Calculated properties

crystal & symmetry & method & calculated minimum direct band gap [eV] \\
\hline
Mg$_{2}$SnGeO$_{6}$ & R3, no. 146 & RPBE & 2.854 \\